DFT results

formula & system & theory & remark & calculated energy gap (counting any defect levels) [eV] \\
\hline
gallium-doped wurtzite AlN (50% of cation sites) & fully relaxed Al24Ga24N48 supercell, one special quasi-random structure & DFT-r2SCAN & the same calculation in HSE06 missed its lab check & 3.51 \\